## Sc3InAlN5 [Cm, monoclinic]
r²SCAN results
shortest N–neighbor distance in the first coordination shell: 2.102 Å
maximum distance from N to its first-shell neighbors: 2.366 Å

## Al7GaN4P4 [Pm, monoclinic]
GGA-PBEsol results
shortest N–neighbor distance in the first coordination shell: 1.923 Å
maximum distance from N to its first-shell neighbors: 2.139 Å

## ordered Ge1.5Si1.5N4 [Pm, monoclinic]
GGA-PBEsol results
shortest N–neighbor distance in the first coordination shell: 1.731 Å
maximum distance from N to its first-shell neighbors: 1.868 Å

## MgScGaSnN4 [Pm, monoclinic]
GGA-PBEsol results
shortest N–neighbor distance in the first coordination shell: 1.939 Å
maximum distance from N to its first-shell neighbors: 2.115 Å

## Hf2Zr5N7 [C2/m, monoclinic]
GGA-PBEsol results
shortest N–neighbor distance in the first coordination shell: 2.229 Å
maximum distance from N to its first-shell neighbors: 2.301 Å

## Ti2N2O [Cc, monoclinic]
GGA-PBE results
shortest N–neighbor distance in the first coordination shell: 1.861 Å
maximum distance from N to its first-shell neighbors: 2.291 Å

## Mo2NbCN2 [Pm]
GGA-PBEsol results
shortest N–neighbor distance in the first coordination shell: 1.970 Å
maximum distance from N to its first-shell neighbors: 2.155 Å

## ScBN2 [C2/m, monoclinic]
GGA-PBE results
shortest N–neighbor distance in the first coordination shell: 1.422 Å
maximum distance from N to its first-shell neighbors: 1.563 Å

## SnGe3Si2N8 [Pm, monoclinic]
GGA-PBE results
shortest N–neighbor distance in the first coordination shell: 1.702 Å
maximum distance from N to its first-shell neighbors: 2.033 Å

## HfZr2Nb2N5 [R3m, rhombohedral], under biaxial strain of -1.6% in the (0001) plane
r²SCAN results
remark: doubtful: the k-mesh, or the interpolation on it, may be too coarse
shortest N–neighbor distance in the first coordination shell: 2.209 Å
maximum distance from N to its first-shell neighbors: 2.293 Å

## Ga3AlN2P2 [Cm, monoclinic]
GGA-PBEsol results
shortest N–neighbor distance in the first coordination shell: 1.877 Å
maximum distance from N to its first-shell neighbors: 2.110 Å

## AlGaNSb [Pc, monoclinic]
GGA-PBE results
shortest N–neighbor distance in the first coordination shell: 1.904 Å
maximum distance from N to its first-shell neighbors: 2.172 Å

## Hf2TiN3 [P-3m1, trigonal], under biaxial strain of +4.5% in the (0001) plane
GGA-PBE results
remark: doubtful
shortest N–neighbor distance in the first coordination shell: 2.243 Å

## zinc germanium nitride (ZnGeN2) [R3m, rhombohedral], under 7.5 GPa
GGA-PBEsol results
remark: doubtful
shortest N–neighbor distance in the first coordination shell: 1.765 Å

## YSc2In2N5 [Cm, monoclinic]
GGA-PBE results
shortest N–neighbor distance in the first coordination shell: 2.249 Å
maximum distance from N to its first-shell neighbors: 2.464 Å

## GeSn2N4 [P21/m, monoclinic]
GGA-PBE results
shortest N–neighbor distance in the first coordination shell: 1.847 Å
maximum distance from N to its first-shell neighbors: 2.077 Å